Calculated properties

According to r2SCAN meta-GGA, orthorhombic C1 Nb1 O1 W1 (Pmma) has a formation enthalpy of -0.70 eV/atom.